First-principles data

Crystal  Symmetry  Theory  Remark  Result
ordered Mg0.5Cd0.5S0.75Se0.25  R-3m  LDA  doubtful: it includes the strain energy of another functional's geometry  formation energy -1.14 eV/atom
FeGaZn  Pmmm  PBEsol+SOC  -  net magnetic moment 0.33 μB/atom